VPaTlO5 (space group C2/c) by r²SCAN → Curie point temperature 18 K, mean-field critical temperature 23 K, Weiss constant θ 23 K, magnon band width 19 meV, spin-wave exchange stiffness D 66 meV Å², micromagnetic exchange constant 0.19 pJ/m